First-principles data

ωB97X-D3(BJ) gives gaseous ZrHF3 a net dipole moment of 0.03 D. scalar-relativistic r2SCAN predicts that a single gas-phase pair of neutral Pd and Bi atoms (lowest-lying state found, taken as positive with the positive pole at Bi) has an electric dipole moment at an internuclear distance of 0.9 Å of 0.64 D, an electric dipole moment at an internuclear distance of 1 Å of 0.89 D, an electric dipole moment at an internuclear distance of 1.1 Å of 0.61 D, an electric dipole moment at an internuclear distance of 1.2 Å of 0.87 D, an electric dipole moment at an internuclear distance of 1.3 Å of 1.20 D and an electric dipole moment at an internuclear distance of 1.4 Å of 0.86 D. ωB97M-V without VV10//ωB97X-D3(BJ) gives gaseous Mo(PF3)2 (name: bis(trifluorophosphine)molybdenum) (remark: a ground state's spin is unsure) a net dipole moment of 5.96 D. scalar-relativistic r2SCAN predicts that a single gas-phase pair of neutral He and Ag atoms (lowest-lying state found, taken as positive with the positive pole at Ag) has an electric dipole moment at an internuclear distance of 0.7 Å of -0.87 D, an electric dipole moment at an internuclear distance of 0.8 Å of -1.36 D, an electric dipole moment at an internuclear distance of 0.9 Å of -1.83 D, an electric dipole moment at an internuclear distance of 1 Å of -2.18 D, an electric dipole moment at an internuclear distance of 1.1 Å of -2.39 D and an electric dipole moment at an internuclear distance of 1.2 Å of -2.49 D. ωB97M-V without VV10//ωB97X-D3(BJ) predicts that gaseous Al(nBu)Cl2 (name: butyldichloroaluminium) has a net dipole moment of 3.04 D. scalar-relativistic r2SCAN predicts that a single gas-phase pair of neutral Cu and As atoms (lowest-lying state found, taken as positive with the positive pole at As) has an electric dipole moment at an internuclear distance of 0.25 Å of 0.24 D, an electric dipole moment at an internuclear distance of 0.3 Å of 0.22 D, an electric dipole moment at an internuclear distance of 0.35 Å of 0.67 D, an electric dipole moment at an internuclear distance of 0.4 Å of 0.87 D, an electric dipole moment at an internuclear distance of 0.45 Å of 1.74 D and an electric dipole moment at an internuclear distance of 0.5 Å of 4.40 D. ωB97M-V without VV10//ωB97X-D3(BJ) gives gaseous AlCl(AsH3) (name: (arsine)chloroaluminium) a net dipole moment of 2.09 D. ωB97M-V without VV10//ωB97X-D3(BJ) gives gaseous Zr(SiH3)Cl3 (name: trichloro(silyl)zirconium) a net dipole moment of 0.52 D. PBE0-D3(BJ) gives gaseous SiMe(OMe)3 a magnitude of the dipole moment of 1.15 D, an energy of the highest-lying occupied molecular orbital of -8.06 eV, a calculated energy difference between the LUMO and the HOMO of 7.87 eV, an E_ZPE of 434.5 kJ mol⁻¹, a S°(298 K) of 463 J/(mol K) and a calculated harmonic wavenumber of the strongest IR absorption band of 1147 cm-1. ωB97X-D3(BJ) gives gaseous Ir(C2H5)(CO)3 a net dipole moment of 0.26 D. rev-vdW-DF2 predicts that gaseous Sn(iPr-amd)2 (from the crystal with space group Pbca, 8 formula units per primitive cell) has a permanent electric dipole moment (μ) of 1.57 D, a lowest harmonic vibrational frequency of 43 cm-1 and an average tin–nitrogen bond length of 2.329 Å. ωB97X-D3(BJ) gives gaseous Hf(NHSiH2NHSiH2(cyclo[CHCHCHCHCH]))(CH3O)3 a net dipole moment of 0.57 D. rev-vdW-DF2 gives gaseous Y2(C5H4Me)4(OiPr)2 (from the crystal with space group P21/c, 2 formula units per primitive cell) a permanent electric dipole moment (μ) of 0.00 D, an average yttrium–oxygen bond length of 2.255 Å, an average yttrium–carbon bond length of 2.675 Å and a mean bridged Y-Y distance of 3.538 Å. scalar-relativistic r2SCAN gives a single gas-phase pair of neutral Sr and Sn atoms (lowest-lying state found, taken as positive with the positive pole at Sn) an electric dipole moment at an internuclear distance of 0.7 Å of -3.58 D, an electric dipole moment at an internuclear distance of 0.8 Å of -5.64 D, an electric dipole moment at an internuclear distance of 0.9 Å of -6.12 D, an electric dipole moment at an internuclear distance of 1 Å of -6.74 D, an electric dipole moment at an internuclear distance of 1.1 Å of -7.27 D and an electric dipole moment at an internuclear distance of 1.2 Å of -7.59 D. rev-vdW-DF2 predicts that gaseous Zr(C13H14Si)(NMe2)2 (C13H14Si has SMILES c1c[cH-]c([Si]2(c3cc[cH-]c3)CCC2)c1) (from the crystal with space group P-1, 2 formula units per primitive cell) has a permanent electric dipole moment (μ) of 0.09 D, an average zirconium–nitrogen bond length of 2.098 Å and an average zirconium–carbon bond length of 2.583 Å. PBE0-D3(BJ) predicts that gaseous [MgPh2]2 has a magnitude of the dipole moment of 2.04 D, an energy of the highest-lying occupied molecular orbital of -6.60 eV, a calculated energy difference between the LUMO and the HOMO of 5.28 eV, an E_ZPE of 948.2 kJ mol⁻¹, a S°(298 K) of 712 J/(mol K) and a calculated harmonic wavenumber of the strongest IR absorption band of 726 cm-1. ωB97M-V without VV10//ωB97X-D3(BJ) gives gaseous (SiMe2O)3 (name: hexamethylcyclotrisiloxane) a net dipole moment of 0.02 D and a mean static electronic polarisability of 21.8 Å3. rev-vdW-DF2 predicts that gaseous Al(iPr-guan)2Cl (from the crystal with space group P21/c, 4 formula units per primitive cell) has a permanent electric dipole moment (μ) of 5.18 D, an average aluminum–chlorine bond length of 2.195 Å and an average aluminum–nitrogen bond length of 1.980 Å. scalar-relativistic r2SCAN gives a single gas-phase pair of neutral K and Xe atoms (lowest-lying state found, taken as positive with the positive pole at Xe) an electric dipole moment at an internuclear distance of 0.25 Å of 1.90 D, an electric dipole moment at an internuclear distance of 0.3 Å of 0.67 D, an electric dipole moment at an internuclear distance of 0.35 Å of 1.22 D, an electric dipole moment at an internuclear distance of 0.4 Å of -0.95 D, an electric dipole moment at an internuclear distance of 0.45 Å of -5.01 D and an electric dipole moment at an internuclear distance of 0.5 Å of -5.35 D. PBE0-D3(BJ) gives gaseous Ca(OtBu)2 a magnitude of the dipole moment of 1.17 D, an energy of the highest-lying occupied molecular orbital of -6.58 eV, a calculated energy difference between the LUMO and the HOMO of 5.26 eV, an E_ZPE of 654.2 kJ mol⁻¹, a S°(298 K) of 529 J/(mol K) and a calculated harmonic wavenumber of the strongest IR absorption band of 1246 cm-1. rev-vdW-DF2 predicts that gaseous Zn(tBu)2 (from the crystal with space group Pnma, 4 formula units per primitive cell) has a permanent electric dipole moment (μ) of 0.00 D and an average zinc–carbon bond length of 1.980 Å. ωB97M-V without VV10//ωB97X-D3(BJ) predicts that gaseous SiMe3(NEtMe) (name: (ethylmethylamino)trimethylsilane) has a net dipole moment of 0.35 D. ωB97M-V without VV10//ωB97X-D3(BJ) gives gaseous InMe(OAc) (name: (acetato)(methyl)indium) a net dipole moment of 0.21 D. PBE0-D3(BJ) predicts that gaseous PtCl2(cod) (cod: 1,5-cyclooctadiene) has a magnitude of the dipole moment of 8.44 D, an energy of the highest-lying occupied molecular orbital of -7.23 eV, a calculated energy difference between the LUMO and the HOMO of 5.55 eV, an E_ZPE of 491.6 kJ mol⁻¹, a S°(298 K) of 442 J/(mol K) and a calculated harmonic wavenumber of the strongest IR absorption band of 3083 cm-1.